Computed values

Formula  Space group  Theory  Cell volume per atom [A^3/atom]
Zr2Cr3Si5  P1  r²SCAN  14.9